Computed values

At the ωB97M-V/C-PCM//B3LYP-D4 level, the aqueous cleavage of the Si-N bond of Si(OH)3-N(SiH3)2 (a cluster model of silicon nitride) by H3PO4 (3 further explicit waters, etchant at 1 mol/L, associative path) (remark: this method missed its lab check; ωB97M-V's Si-N barriers are far below those from measured etch rates) shows a Gibbs energy barrier at 25 °C (largest rise from the reactants or any minimum reached first) of 70.2 kJ/mol and a log10 of the Eyring rate per bond in s⁻¹ (25 °C, 1 mol/L of etchant) of 0.5.

At the r2SCAN-D4/SMD//B3LYP-D4 level, the aqueous cleavage of the Si-O bond of SiF3-OPO(OH)2 (a cluster model of phosphosilicate glass) by F⁻ (3 further explicit waters, etchant at 1 mol/L, associative path) (remark: this method missed its lab check) shows a Gibbs energy barrier at 25 °C (largest rise from the reactants or any minimum reached first, even off the path) of 30.0 kJ/mol and a log10 of the Eyring rate per bond in s⁻¹ (25 °C, 1 mol/L of etchant) of 7.5.